Q: What does r²SCAN molecular dynamics give for the recoil ejection of MoF from the surface of initially adsorbate-free Mo(100) slab with F added at an areal density of 7.6 nm⁻² (kick along the outward normal to the group MoF as a whole with ligands that it shared with its neighbours, which has 8 Mo-Mo and 1 F-Mo bonds to the surface and whose Mo lies 1.60 Å below the highest atom, 0.79 nm² cell at 0 K, one trajectory after a recoil of 7.767 eV)?
A: The magnetic moment summed over the atomic spheres of the MoF at 174.03 fs is 3.95 μB and the magnetic moment summed over the atomic spheres of the MoF at 219.8 fs is 3.96 μB.

Q: What does PBEsol ΔSCF on HSE06 geometries give for a Ga atom (bonded to 3 N at 1.99 to 2.05 Å; 1.8 Å from the defect's centre; 0.6 Å into the GaN from the interface at the Ga face (0001) of GaN) at an O vacancy (charge 0; 1.1 Å into the amorphous Al2O3 from the interface at the Ga face (0001) of GaN) in a stack of Al2O3/GaN(0001) stack (remark: atoms' shifts narrowly missed their lab check; one small model of the interface; the glass has partly ordered)?
A: The ΔEB(Ga 2p) with respect to the mean EB inside the GaN without the defect is -0.16 eV, the gallium 2p chemical shift excluding final-state screening, referred to the average photoemission line inside the GaN without the defect is 0.06 eV and the final-state contribution to the Ga 2p binding-energy shift relative to the mean line inside defect-free GaN is -0.22 eV.

Task: estimate the DFT-r2SCAN result for an O atom (bonded to 1 In and 2 Ga; to 2 In and 2 Ga without the defect; 3.93 Å from the defect) at interstitial H (charge -1; as a hydroxyl; nearest metals Ga at 2.5 Å, In at 2.6 Å, In at 2.7 Å, Ga at 2.8 Å and In at 3.5 Å) in amorphous In-Ga oxide (In:Ga = 2:1) (remark: such values missed their lab check; a learned potential made the glass; it may ionize in a larger cell; metals trap two of the electrons, and in HSE06 such forms are almost never as stable as charge +1).
Answer: nuclear quadrupole coupling constant C_Q of ¹⁷O 4.02 MHz and η (EFG) 0.57

Q: What does DFT-r2SCAN give for AlP (F-43m) with O on 6.25% of the P sites (1.5×10²¹ cm⁻³) (periodic array of neutral dopants, at the undoped r2SCAN lattice, site symmetry 3m, no spin-orbit coupling) (remark: not checked against measurements; one dopant per cell can't show mixed charge states)?
A: The number of delocalized host-band carriers per dopant atom is 0.00.

Q: What does RPBE//r²SCAN+rVV10 give for the reaction OH(surface) + 1/2 F2(g) → F(surface) + 1/2 O2(g) + 1/2 H2(g) on hydroxylated monoclinic ZrO2(001), with 7.5 bridging OH per nm², after replacing 3.7 OH per nm² by F (1.07 nm² cell) (remark: not checked against measurements)?
A: The mean energy of reaction for building up this coverage from zero is -0.90 eV.

Q: What does harmonic transition-state theory on optB88-vdW//rev-vdW-DF2 give for the reaction CH2OH* → CH2* + OH* on Mo/Si-terminated tetragonal MoSi2(110) (remark: the same calculation in rev-vdW-DF2 missed its lab check on barriers)?
A: The base-10 logarithm of the forward reaction rate constant in s⁻¹ at 200 °C is 9.4, the base-10 logarithm of the forward reaction rate constant in s⁻¹ at 300 °C is 10.1, the base-10 logarithm of the forward reaction rate constant in s⁻¹ at 400 °C is 10.6 and the log10 kb (s⁻¹ per site, unit coverages) at 300 °C is -1.3.

Q: What does RPBE on rescaled r²SCAN geometries give for a freestanding nanowire (growth direction [0001], diameter 1.22 nm) of Cu2Al3 (space group P-3m1) (40 atoms per repeat, as Al24Cu16) (remark: this method missed its lab check on elements' work functions)?
A: The work function Φ is 4.31 eV.

Q: What does DFT-r2SCAN give for a Ga atom (neighbours O at 1.88, 1.90, 1.98 and 2.01 Å; H at 1.65 Å; nearest metal Ga at 2.95 Å; 1.65 Å from the defect) at an O vacancy holding two H (charge +2; as one H on metal and a hydroxyl; the missing O was bonded to 2 Ga and 1 Zn; nearest metals Zn at 1.7 Å, Ga at 1.8 Å, Ga at 3.1 Å, Ga at 3.3 Å and Ga at 3.3 Å) in a-GaZnO (Ga:Zn = 2:1) (remark: such values missed their lab check; a learned potential made the glass; includes a lasting rearrangement of the glass)?
A: The ⁷¹Ga NMR quadrupolar coupling parameter C_Q is -11.3 MHz and the η (EFG) is 0.51.

Q: What does r²SCAN on r²SCAN+rVV10 geometries give for a Si atom (in C8H21N2Si; bonded to H and 2 N, and to N of the surface) of reacted SiH2(NEt2)2 (split into C8H21N2Si (on N and Si) and H (on Si)) on bare β-Si3N4(0001) (coverage 0.67 per nm²) (remark: the surface is metastable, as it has a lower form; other products may be lower)?
A: The net Bader charge of the silicon atom in the ground state is 2.94 e, the q_Bader(Si) with the core hole (hole charge included) is 2.64 e and the change in adsorbate Bader electron population from the ground state to the core-hole state (overestimates electron transfer) is 0.40.

Q: What does DFT-PBEsol give for a cluster of 3 ruthenium atoms on the (101) face of α-cristobalite SiO2 bearing 4.9 NH2 groups per square nanometer (unreacted with the surface) (remark: the same calculation in r2SCAN+rVV10 missed its lab check; may include a change of the surface itself; rests on an intact structure that is metastable against reacting with the surface; the surface is metastable, as it has a lower form)?
A: The E(heaped or upright) − E(flat-lying) is 0.91 eV.

Task: estimate the r²SCAN ΔSCF result for an O atom (neighbours Zn at 1.90 Å (which has 4 O), Zn at 1.97 Å (4 O), Zn at 2.00 Å (4 O), Zn at 2.09 Å (5 O); 3.06 Å from the defect) at an O vacancy with one H 4.0 Å away (charge -1; as H on metal; the missing O was bonded to 2 Ga and 2 Zn; the metals nearest to the vacant site are Ga at 1.3 Å, Zn at 1.8 Å, Zn at 2.0 Å, Zn at 3.1 Å and Ga at 3.6 Å) in amorphous mixed oxide of indium, gallium and zinc in the atomic proportions 1:3:6 (remark: not checked against measurements; a learned potential made the glass; metals trap two of the electrons, and in HSE06 such forms are almost never as stable as charge +1; includes a lasting rearrangement of the glass; without the cell's charged background, about 0.2 eV higher per unit of positive charge).
Answer: core-electron binding energy shift ΔCEBE of O 1s from the O mean in the defect-free film -0.18 eV

Q: What does PBEsol on rescaled r²SCAN geometries give for a suspended (110)-oriented film, 1.49 nm in thickness, of gold dialuminide (space group Fm-3m) (7 atomic layers) (remark: not checked against measurements)?
A: The E − E_bulk per atom at 0 K is 0.202 eV atom⁻¹ and the excess energy normalized by the nominal surface area at 0 K is 1.34 J/m2.